DFT-r2SCAN gives an O vacancy near the interface between monoclinic HfO₂(001) and amorphous SiO₂, HfO₂ on top (0.8 Å inside the m-HfO₂ layer, measured from interface 2) (remark: one site in one model; a metastable level in HSE06; the defect moves or rebonds away from this site; the same calculation in HSE06 missed its lab check) a trap energy above the monoclinic HfO₂ valence band, +2/+1 transition of 3.73 eV and a trap energy above the monoclinic HfO₂ valence band, +1/0 transition of 3.57 eV.